BiSe₂ in #12 (600 K) was studied in r2SCAN+rVV10, where its wavenumber below which vibrational modes carry 50% of the heat current equals 28 cm⁻¹ and its wavenumber below which vibrational modes carry 90% of the heat current equals 89 cm⁻¹. Within r2SCAN, huntite-type YGa₃(BO₃)₄ (600 K) is found to have a wavenumber below which vibrational modes carry 50% of the heat current of 103 cm⁻¹ and a wavenumber below which vibrational modes carry 90% of the heat current of 297 cm⁻¹. Within r2SCAN, YAlO₃ in #167 (300 K) is found to have a wavenumber below which vibrational modes carry 50% of the heat current of 297 cm⁻¹ and a wavenumber below which vibrational modes carry 90% of the heat current of 557 cm⁻¹. Within r2SCAN+rVV10, BaAu2SnS4 in I222 (at 600 K) is found to have a wavenumber below which vibrational modes carry 50% of the heat current of 27 cm⁻¹ and a wavenumber below which vibrational modes carry 90% of the heat current of 73 cm⁻¹. Within r2SCAN, AgV₂O₆ in #2 (600 K) is found to have a wavenumber below which vibrational modes carry 50% of the heat current of 90 cm⁻¹ and a wavenumber below which vibrational modes carry 90% of the heat current of 448 cm⁻¹. Ni₂FeRhO₆ in #146 (600 K) was studied in r2SCAN+U, where its wavenumber below which vibrational modes carry 50% of the heat current equals 86 cm⁻¹ and its wavenumber below which vibrational modes carry 90% of the heat current equals 207 cm⁻¹. Mn₂WSe₄ in #1 (300 K) was studied in r2SCAN, where its wavenumber below which vibrational modes carry 50% of the heat current equals 29 cm⁻¹ and its wavenumber below which vibrational modes carry 90% of the heat current equals 57 cm⁻¹. Within r2SCAN, Mg₂InSbO₆ in #146 (600 K) is found to have a wavenumber below which vibrational modes carry 50% of the heat current of 72 cm⁻¹ and a wavenumber below which vibrational modes carry 90% of the heat current of 144 cm⁻¹. AlSb in #216 (600 K) was studied in r2SCAN+rVV10, where its wavenumber below which vibrational modes carry 50% of the heat current equals 55 cm⁻¹ and its wavenumber below which vibrational modes carry 90% of the heat current equals 98 cm⁻¹. Within r2SCAN+rVV10, BaYAgTe2S in Cmcm (at 300 K) is found to have a wavenumber below which vibrational modes carry 50% of the heat current of 34 cm⁻¹ and a wavenumber below which vibrational modes carry 90% of the heat current of 94 cm⁻¹. Within r2SCAN+rVV10, Pt₂VS₆ in #2 (300 K) is found to have a wavenumber below which vibrational modes carry 50% of the heat current of 39 cm⁻¹ and a wavenumber below which vibrational modes carry 90% of the heat current of 98 cm⁻¹. VOF₃ in #14 (300 K) was studied in r2SCAN+rVV10, where its wavenumber below which vibrational modes carry 50% of the heat current equals 69 cm⁻¹ and its wavenumber below which vibrational modes carry 90% of the heat current equals 239 cm⁻¹.